At the rev-vdW-DF2 level, the band of the symmetric C-H stretch of CH3 bonded to Si (3 modes per cell) at the reacting site before the step O-SiMe3* + HfCl4 → O-HfCl3* + SiMe3Cl (earlier: SiMe3(NMe2) binds at O-H and loses NMe2 as HNMe2) on α-cristobalite SiO2(101) with 4.9 single silanols per nm² (1.6 nm² cell) (remark: not checked against measurements) shows an out-of-plane IR intensity per cell of 2.5 km/mol.

According to r2SCAN+rVV10, the band of the antisymmetric deformation of CH3 bonded to N (mixed with the bend of CH bonded to two C and Hf; 12 modes per cell) at the reacting site after the step HfCp(NMe2)3 → Hf(C5H5)(NMe2)2* + NMe2* on clean Si(100)-p(2×2) with buckled dimers (in-plane cell area of 1.2 nm²) (remark: not checked against measurements; the product may have lower forms) has an out-of-plane IR intensity per cell of 10 km/mol.